## AlCa2Pt3Si4 (C222), nickel-on-platinum substitution (Ni_Pt) (4-fold site), 1 out of 9
r2SCAN results
ΔE_sub: 1.2 eV

## chalcopyrite AlCuS2, lithium-on-copper substitution (Li_Cu), 1 out of 10
BEEF-vdW results
remark: doubtful: it includes the strain energy of another functional's geometry
ΔE_sub: -2.0 eV